Simulation summary

| Compound | Symmetry | Case | Theory | Result |
|---|---|---|---|---|
| Fe3CoAl4 | I4/mmm | (321) surface | r2SCAN meta-GGA | surface energy 2.2 J/m² |
| CuZnV$_2$O$_6$ | P1, #1 | - | r²SCAN+U | formation energy -2.0 eV per atom |
| Bi$_2$SO$_5$ | Pc, #7 | - | r²SCAN+rVV10 | magnetic moment 0.0 μB per atom |
| Li$_2$CaTi$_3$Sb$_2$Te$_3$ | R3m, #160 | - | r2SCAN meta-GGA | theoretical band gap 0.0 eV |